Calculated properties

According to transition-state theory on HSE06-D3(BJ)//r²SCAN+rVV10, the reaction SiH2Cl* → SiH2* + Cl* (decomposition of an adsorbed fragment; the group's Cl moves to a surface Si atom that is three or more bonds from its site, and its Si atom bonds to a surface Si atom that is two bonds from its site) at the two atoms of one dimer (Ge-SiH2Cl and Ge-Cl) on otherwise uncovered silicon (001) surface with 2×1 periodicity (surface supercell of 2.36 nm²) (remark: r2SCAN+rVV10 missed its lab check on barriers; a state with two lone dangling bonds may have a lower, spin-polarized form; the reference surface relaxed to a lower form) has a log₁₀ of the first-order rate constant for barrier crossing at 400 °C, in s⁻¹ of 7.9, a log₁₀ of the first-order rate constant for barrier crossing at 600 °C, in s⁻¹ of 8.8 and a log₁₀ of the first-order rate constant for barrier crossing at 800 °C, in s⁻¹ of 9.3. According to HSE06-D3(BJ)//r²SCAN+rVV10, the reaction H2 → H* + H* (dissociative adsorption) on bare GaAs(110) (1.35 nm² cell) (remark: r2SCAN+rVV10 missed its lab check on barriers) has an activation barrier from the adsorbed state of 1.34 eV, an energy of the transition state above the separated reactants of 1.23 eV, an Ea,rev of 0.88 eV and an energetic span of the reaction path (largest rise from any state to a later one) of 1.34 eV. At the harmonic transition-state theory on RPBE//rev-vdW-DF2 level, the reaction NiCp(NO)* → Ni(cyclo[CCHCHCHCH])(NO)* + H* on Ni/Si-terminated NiSi(111) precovered with 4.3 I per nm² (A = 1.16 nm²) (remark: the layer rearranges into a higher form than its reference, and a lower one may exist; the barrier may be too high, as the path starts above the reactants' lowest state; may be too fast, as any rise to the separated fragments isn't counted) shows a log10 of the rate constant of the forward reaction in s⁻¹ at 200 °C of -9.7, a log10 of the rate constant of the forward reaction in s⁻¹ at 300 °C of -5.8 and a log10 of the rate constant of the forward reaction in s⁻¹ at 400 °C of -3.0. At the HSE06 ΔSCF on r²SCAN geometries level, a pair made of an yttrium atom occupying a hafnium lattice site and a fluorine atom occupying an oxygen lattice site in hafnium zirconium oxide (HfZrO4) [Pc] (polar orthorhombic phase, Hf and Zr in alternate (001) planes, charge 0, on the O site with 2 Hf at 2.04 to 2.13 Å and 1 Zr at 2.17 Å, atom: Y with 1 F at 2.20 Å and 6 O at 2.20 to 2.33 Å, part of the defect) (remark: such values missed their lab check, which had only other elements) shows an Y 3d core-level shift with respect to Y_Hf in the -1 charge state of 0.45 eV. According to PBE0-D3(BJ)/SMD//B3LYP-D4, the reaction H2O2 + SiF(OH)2(CH2SiH3) → H2O + SiF(OH)2(OCH2SiH3) in aqueous solution (undissociated solutes at 1 mol L⁻¹ in pure water, no explicit solvent molecules) (remark: checked against only a few measurements) has a Gibbs free energy of reaction at 25 °C of -292.4 kJ/mol. According to PBEsol (partly with r²SCAN force constants) + T-matrix and Boltzmann transport, a cerium atom occupying a zinc lattice site in zinc oxide (ZnO) (charge state +2, free-carrier scattering neglected, defect concentration 1 × 10²⁰ cm⁻³, T = 300 K, RTA) (remark: the same calculation in r2SCAN missed its lab check on dopants that give free carriers; the defect's scattering is probably a little low) has a cut-off frequency below which phonon modes account for 50% of the lattice heat conduction of 2.5 THz and a phonon mean free path Λ corresponding to a normalized cumulative thermal conductivity of 50% of 33 nm. According to r²SCAN+rVV10, O3 adsorbed on GaN(10-10), with one F on each top Ga and one H on each top N (coverage 1.01 per nm², intact) has a net Bader charge of the adsorbate of 0.00 e and a vacuum level shift ΔE_vac due to adsorption of -0.35 eV. According to HSE06 on r²SCAN geometries, an In atom (bonded to 5 O at 2.05 to 2.52 Å) in amorphous In-Ga-Zn oxide (In:Ga:Zn = 2:3:1) (defect-free, quenched sample 8) (remark: such values missed their lab check, which had only other elements; a learned potential made the glass) has a ¹¹⁵In quadrupolar coupling constant C_Q of 216 MHz. At the TASK level, oxygen interstitial close to the amorphous Al2O3/amorphous InGaZn4O7 interface (on the a-Al2O3 side, 0.1 Å from interface 1, bonds: 2 O at charge +2, 2 Al and 3 Zn at charge -2) (remark: one site in one model; the glass itself may hold the carrier; includes a wider rearrangement of the stack; the defect moves or rebonds away from this site; not converged with the cell's size; the same calculation in HSE06 missed its lab check) shows a (0/-2) charge transition level above the a-InGaZn4O7 VBM of 0.20 eV. At the DFT-r2SCAN level, an extra Re atom in amorphous ZrB2 (relaxed from the largest voids, mean over sites) (remark: not checked against measurements; a learned potential made the glass) shows an insertion energy relative to bulk Re of 0.02 eV. At the DFT-PBEsol level, P-segregated Ir(111)/TiN(001) coincidence interface (1 solute per 1.02 nm², 16:11 surface unit cell match, twist angle 4.3°, TiN strain 3.6% and 0.3%) (remark: the same calculation in r2SCAN missed its lab check; an idealized interface, with no sites tried inside the TiN) shows a Rice-Wang change in cleavage work per impurity atom (negative when embrittling), impurity left on the TiN side of the cleaved interface of 0.30 eV. At the DFT-HSE06 level, a palladium atom occupying an indium lattice site in indium aluminum phosphide (InAl3P4) [P-43m] (ordered alloy) shows a d_min(Pd–P), q = +1 of 2.34 angstrom, an off-centre displacement of the Pd atom at charge +1 of 0.16 angstrom, a d_min(Pd–P), q = 0 of 2.39 angstrom, an off-centre displacement of the Pd atom at charge 0 of 0.01 angstrom, a d_min(Pd–P), q = -1 of 2.38 angstrom and an off-centre displacement of the Pd atom at charge -1 of 0.14 angstrom. At the ωB97M-V//ωB97X-D3(BJ) level, the gas-phase ion-pair formation e⁻ + YCl2(NEt2) → YCl(NEt2)⁺ (rearranged) + Cl⁻ + e⁻ (remark: not checked against measurements) shows a thermochemical threshold Eth(0 K) of 7.31 eV. According to r²SCAN+rVV10, polar orthorhombic (Pca21) ZrO2 with La on 6.25% of the cation sites and compensating vacancies on 1.56% of the O sites ((001) film at 0% biaxial strain, one quasi-random Zr30La2O63 cell, uniform polarization reversal with oxygen crossing the cation planes, through Pbcm) (remark: this method missed its lab check; real films switch at far lower fields) has an intrinsic coercive field from max. dE/dP along the path, forward switching of 14.4 MV/cm and an intrinsic coercive field from the maximum slope of the switching path, backward of 13.9 MV/cm. According to BEEF-vdW on rev-vdW-DF2 geometries, an ordered monolayer of the phosphonic acid C2H7O3P (R-PO(OH)2 → RPO3H* + H*, R = ethyl, H* on a surface anion) on pristine AlN(10-10) (remark: not checked against measurements; a small difference, which magnifies errors; at one density or more, protons moved, so the layer isn't quite the equation's product) has a ΔE per added molecule (2.59 → 3.24 molecules/nm², ΔE < 0 favorable) of -6.8 eV. At the DFT-r2SCAN level, an ordered alloy with Ag substituting for 1 of 16 Mo atoms in Mo [Im-3m] (Mo15Ag (Pm-3m), neutral cell, [100] uniaxial tension with lateral and shear stresses relaxed) shows a volume change at 1% tensile strain of 0.4 %, a volume change at 2.5% tensile strain of 1.0 %, a volume change at 5% tensile strain of 2.0 %, a volume change at 7.5% tensile strain of 3.0 %, a volume change at 10% tensile strain of 3.7 % and a volume change at 11.2% tensile strain of 4.0 %. According to ωB97M-V/C-PCM//B3LYP-D4, Ge–Si bond cleavage in Ge(OH)3-SiH3 (SiGe cluster model) by HF2⁻ and NH4⁺ in aqueous solution (associative route in 1 M pre-associated etchant with 3 extra explicit solvent waters) (remark: this method missed its lab check; the change with temperature is unreliable; ωB97M-V's barriers for Ge and SiGe are far above those from measured etch rates) has a log10 of the Eyring rate constant per bond (s⁻¹) at 80 °C and 1 M preassociated etchant of -13.5. According to DFT-HSE06, Y on Ca's site next to a vacancy of F in CaF2 [Fm-3m] (in its lowest form at each charge) (remark: not checked against measurements) has a (+1/0) level relative to the valence band maximum of 7.64 eV, a ∂(ε(+1/0) − E_VBM)/∂P of 17 meV/GPa and a pressure derivative of the (+1/0) level depth below the conduction-band minimum of 59 meV/GPa. At the RPBE//rev-vdW-DF2 level, the reaction HI* → H* + I* on Rh(111) precovered with 2.5 Me-amd per nm² (1.57 nm² cell, Me-amd: N,N'-dimethylacetamidinate) (remark: the saddle is mainly another motion than the bond's breaking) shows a transition-state energy relative to the separately adsorbed products of 2.11 eV. According to r²SCAN on HSE06 geometries, a pair made of a phosphorus atom occupying a silicon lattice site and a magnesium atom occupying a silicon lattice site in 4H-SiC (4H polytype, charge +1, spin 1, on the quasi-cubic site of Si and the quasi-cubic site of Si, about C1 symmetry, nucleus: C with 4 Si at 1.88 to 1.90 Å, 2.88 Å from the atom with the most spin) has an atomic spin population (Voronoi partitioning) of 0.078 electrons. According to optB86b-vdW on r²SCAN geometries, dissolved Na in NiSi2 [Fm-3m] (rich limits set by the pure elements or spontaneous vacancies, ignoring other compounds) (remark: the same calculation in r2SCAN missed its lab check) has an activation energy for Si-vacancy-mediated diffusion at equilibrium under Ni-rich conditions, referenced to the most stable site of 1.31 eV and an activation energy for Si-vacancy-mediated diffusion at equilibrium under Si-rich conditions, referenced to the most stable site of 1.80 eV. At the r²SCAN+rVV10//rev-vdW-DF2 level, the reaction SiH3Br* → SiH3* + Br* on Mo/Si-terminated tetragonal MoSi2(110) (remark: the same calculation in rev-vdW-DF2 missed its lab check; it probably has a faster way to split) shows an Ea from the adsorbed reactant of 0.07 eV and a transition-state energy relative to the gas-phase reactant of -1.73 eV. At the LAK on r²SCAN geometries level, an O atom (neighbours Ga at 1.82 Å (which has 5 O), Zn at 1.90 Å (4 O), In at 2.12 Å (6 O); 4.23 Å from the defect) at an O vacancy holding one H (charge 0; as H on metal; the missing O was bonded to 3 Ga and 1 Zn; nearest metals Ga at 1.7 Å, Ga at 1.9 Å, Ga at 2.5 Å, Zn at 2.7 Å and Ga at 3.6 Å) in amorphous 1:4:1 indium-gallium-zinc oxide (remark: not checked against measurements; a learned potential made the glass; it may ionize in a larger cell; this form is never the stable one in HSE06) shows a ¹⁷O Fermi contact term of -86.0 MHz, a smallest-magnitude ¹⁷O A-tensor principal component of -76.0 MHz, an intermediate-magnitude principal value of the ¹⁷O hyperfine tensor of -76.0 MHz and a largest-magnitude principal value of the ¹⁷O hyperfine tensor of -105 MHz. At the DD-r²SCAN level, a pair made of substitutional silicon and substitutional nitrogen in Ge (lowest formation energy configuration for each q) shows a relaxation volume ΔV_rel of the +1 charge state, Fermi energy at the valence band edge of -27.8 Å3, a relaxation volume at charge +1, Fermi level at the bottom of the conduction band of -20.0 Å3, a dΔE_f/dε for (001) in-plane biaxial strain (positive in tension), q = +1, εF = 0 at the VBM of 166 meV/%, a minimum ∂E_form/∂ε over orientations, uniaxial tension along [110] with lateral relaxation, charge state +1, Fermi level at Ev of 75 meV/% and a max ∂E_form/∂ε for [110] uniaxial stress, tension positive, maximum taken over orientations, charge state q = +1, εF = VBM of 88 meV/%. At the rev-vdW-DF2 with HSE06 band edges level, Nb on In's site in InAl3As4 [P-43m] (an ordered alloy, with the pure elements as reservoirs) (remark: not checked against measurements) shows a defect formation energy with EF halfway between the VBM and CBM of 1.92 eV and a stable charge state q at midgap EF of 0.00 e. At the G0W0@ωB97X-D3(BJ)//ωB97X-D3(BJ) level, gaseous Al(vinyl)3 (name: trivinylaluminium) shows a binding energy of occupied level 1, counted from the highest, with levels of like energy grouped of 10.1 eV. According to RPBE + harmonic transition-state theory on rescaled r²SCAN geometries and vibrations, migration of the phosphorus interstitial in CoAl intermetallic [Pm-3m] (PH3/H2 atmosphere at 1 bar per gas, treated as a dilute solid solution with no compound precipitation) (remark: not checked against measurements; run without spin, though r2SCAN would give the crystal moments; the small cell strains the interstitial, raising its energy; the small cell strains the saddle, raising its energy) has a log10 permeability in atoms/(m·s) at 100 °C of -51.8, a log10 permeability in atoms/(m·s) at 400 °C of -18.5 and a log10 permeability in atoms/(m·s) at 800 °C of -3.0. According to rev-vdW-DF2, the band of the scissor of NH2 bonded to Hf and Si (2 modes per cell) at the reacting site after the step N-H* + N-HfCl3* → (N)2HfCl2* + HCl (earlier: HfCl4 binds at N-H and loses Cl as HCl) on β-Si3N4(0001) (NH2: 6.0 nm⁻², NH: 6.0 nm⁻²) (simulation cell of 1.5 nm²) (remark: not checked against measurements; the product may have lower forms) has an IR intensity per cell with the field normal to the surface of 38 km/mol. According to r²SCAN-D4/SMD//B3LYP-D4, the aqueous cleavage of the Si-N bond of Si(OH)3-N(SiH3)2 (a cluster model of silicon nitride) by water (helped by H2SO4) (3 further explicit waters, etchant at 1 mol/L, its parts already together, associative path) (remark: this method missed its lab check) has a ΔG(separated reactants → product complex) at 25 °C of -14.4 kJ/mol. According to r²SCAN+rVV10, the band of the C-H stretch of CH bonded to two C and Ru (5 modes per cell) at the reacting site after the step O-H* + RuCpEt(CO)2 → O-Ru(C5H5)(CO)2* + C2H6 on α-cristobalite SiO2(101) with 4.9 single silanols per nm² (1.6 nm² cell) (remark: such values missed their lab check in r2SCAN+rVV10; the product may have lower forms) has a harmonic wavenumber of the lowest mode in the band of 3218 1/cm and a harmonic vibrational frequency of the band's highest mode of 3245 1/cm. At the r²SCAN-D4/SMD//B3LYP-D4 level, Si–Ge bond cleavage in SiH2(GeH3)-GeH3 (a cluster model of SiGe) by OH⁻ in aqueous solution (no extra explicit waters, [etchant] = 1 mol/L, by an associative mechanism) (remark: this method missed its lab check; with so few waters the separated reactants lie too high, so the etchant seems too reactive) shows a ΔG(separated reactants → product complex) at 25 °C of -80.3 kJ/mol. At the DFT-HSE06 level, Be on Al's site in alpha-Al2O3 [R-3c] (charge +1, spin 1, about C1 symmetry, nucleus: O with 3 Al at 1.81 to 1.86 Å, 2.63 Å from the atom with the most spin) shows a ¹⁷O principal hyperfine coupling constant (smallest in magnitude) of 0.14 MHz, an intermediate-magnitude principal value of the ¹⁷O hyperfine tensor of -2.12 MHz, a largest-magnitude principal value of the ¹⁷O hyperfine tensor of -12.6 MHz and an A_iso^core(¹⁷O) of 3.89 MHz.